First-principles data

AgAl3As2Te2 in P-4m2, #115 / r²SCAN / bulk elastic modulus 60 GPa